DFT results

* In2CS (R3m): PET-MAD-S 1.6 (machine-learned potential) isotropic shear modulus μ (Hill approximation) 31.58 GPa, aggregate Young's modulus Y (VRH) 82.80 GPa, second-order elastic constant C11 142.2 GPa, second-order elastic constant C12 51.73 GPa, second-order elastic constant C13 36.10 GPa, second-order elastic constant C33 127.3 GPa